Computed values

formula	case	functional	remark	Cd 3d XPS chemical shift vs. Cd on the Si site (q = -2) [eV]
Si	cadmium interstitial defect, charge +2, atom: Cd with 10 Si at 2.53 to 2.82 Å, part of the defect	HSE06 ΔSCF on r²SCAN geometries	such values missed their lab check, which had only other elements; one k-point can split like atoms by about 0.3 eV	3.40